Q: What does DFT-r2SCAN give for the (11-3) surface of SrRh3Sb2 (C2/m)?
A: The work function Φ is 4.0 eV.

Task: estimate the DFT-r2SCAN result for a (20-21) slab of hexagonal Sm2RhGe3 (P6/mmm).
Answer: work function Φ 3.8 eV

Task: estimate the DFT-r2SCAN result for a (11-24) slab of hexagonal Ni2Ga (P63/mmc) (without spin polarization).
Answer: work function Φ 4.7 eV

Q: What does DFT-r2SCAN give for the (10-11) surface of Ni3GaSn2 (P6/mmm) (no spin)?
A: The work function Φ is 4.6 eV.

Task: estimate the DFT-PBEsol result for a (1 0 -1) slab of monoclinic Ba2Pd9Sb3 (C2/c).
Answer: work function Φ 3.2 eV

Task: estimate the DFT-r2SCAN result for a (01-12) slab of rhombohedral Sc8Ti9WB36 (R-3m).
Answer: work function Φ 4.1 eV

Q: What does r2SCAN+rVV10 give for a (1 1 4) slab of tetragonal ZrTi2Ga5 (I4/mmm)?
A: The work function Φ is 4.4 eV.

Task: estimate the DFT-r2SCAN result for a (1 1 0) slab of tetragonal Cr5Si3 (I4/mcm) (without spin polarization).
Answer: work function Φ 4.9 eV

Task: estimate the DFT-r2SCAN result for the (102) surface of Sc2AgAl (P4/mmm).
Answer: work function Φ 3.8 eV

Q: What does DFT-r2SCAN give for the (0001) surface of Au2InGa2 (P63/mmc)?
A: The work function Φ is 4.1 eV.

Q: What does DFT-r2SCAN give for a (10-11) slab of hexagonal ScPt2B (P6222)?
A: The work function Φ is 3.6 eV.

Q: What does DFT-r2SCAN give for a (1 1 2) slab of tetragonal Zr2AuSb3 (P-4m2)?
A: The work function Φ is 4.4 eV.

Task: estimate the r2SCAN+rVV10 result for a (0001) slab of hexagonal YPtAs (P63/mmc).
Answer: work function Φ 2.4 eV

Task: estimate the DFT-r2SCAN result for the (121) surface of CaRh3Si2 (Imma).
Answer: work function Φ 4.3 eV

Q: What does DFT-r2SCAN give for the (01-12) surface of Ti3N (R-3c)?
A: The work function Φ is 3.9 eV.

Task: estimate the DFT-r2SCAN result for the (11-22) surface of alpha-Zr (P63/mmc).
Answer: work function Φ 3.5 eV
When Zr (hcp, P63/mmc) is measured, the work function is 4.1 eV (298.15 K).

Task: estimate the DFT-r2SCAN result for the (001) surface of Ca5Ge3 (I4/mcm).
Answer: work function Φ 3.9 eV

Task: estimate the r2SCAN+rVV10 result for a (0 0 1) slab of tetragonal Sr4Nb3O10 (I4/mmm).
Answer: work function Φ 2.3 eV

Task: estimate the DFT-r2SCAN result for a (3 0 1) slab of tetragonal Fe4Co5 (I4/mmm).
Answer: work function Φ 4.9 eV

Task: estimate the r2SCAN+rVV10 result for a (3 3 1) slab of cubic yttrium dodecaboride (YB12) (Fm-3m).
Answer: work function Φ 4.0 eV
Measurements on YB12 (Fm-3m) find a work function of 4.6 eV.

Q: What does DFT-r2SCAN give for a (1 0 0) slab of orthorhombic Y12Cu5Bi (Immm)?
A: The work function Φ is 3.0 eV.

Task: estimate the DFT-r2SCAN result for the (103) surface of Zr2RhAu3 (P4/mmm).
Answer: work function Φ 4.1 eV

Q: What does DFT-r2SCAN give for a (1 3 0) slab of orthorhombic Zr3CuS (Cmcm)?
A: The work function Φ is 3.8 eV.

Task: estimate the r2SCAN+rVV10 result for the (11-22) surface of AlB2-type NbB2 (P6/mmm).
Answer: work function Φ 4.4 eV
As measured, NbB2 (P6/mmm) has a work function of 3.65 eV (probably effective work function, type uncertain, thermionic emission).

Task: estimate the DFT-r2SCAN result for a (11-20) slab of hexagonal BaPd5 (P6/mmm).
Answer: work function Φ 3.8 eV

Q: What does DFT-r2SCAN give for the (112) surface of Nb2Ga3Al3 (P-4m2)?
A: The work function Φ is 4.2 eV.

Task: estimate the DFT-r2SCAN result for a (0001) slab of Ti3SnC2 MAX phase.
Answer: work function Φ 4.9 eV

Q: What does r2SCAN+rVV10 give for a (1 1 3) slab of tetragonal YZrRu2 (P4/mmm)?
A: The work function Φ is 3.5 eV.

Task: estimate the DFT-r2SCAN result for a (2 3 1) slab of tetragonal FeNi4 (I4/m).
Answer: work function Φ 4.5 eV
As measured, FeNi4 (Fm-3m) has a work function of 5 eV.

Q: What does DFT-r2SCAN give for a (20-21) slab of trigonal Ti6Ga2N (P-3m1)?
A: The work function Φ is 4.0 eV.

Q: What does DFT-r2SCAN give for a (0 4 1) slab of orthorhombic Y6RhAg5 (Cmmm)?
A: The work function Φ is 2.9 eV.

Task: estimate the DFT-r2SCAN result for the (001) surface of Ca2GaSnN (P21/m).
Answer: work function Φ 2.7 eV